Computed values

At the DFT (r2SCAN) level, an O vacancy near the interface of monoclinic HfO2(001) on amorphous SiO2 (3.5 Å into the monoclinic HfO2 from interface 2, at a site bonded to 3 Hf) (remark: one site in one model; the defect moves or rebonds away from this site; a nearby site is lower; a lower state of another sort isn't counted; the same calculation in HSE06 missed its lab check) shows a defect level (+2/+1) measured from the valence band edge of monoclinic HfO₂ of 3.20 eV.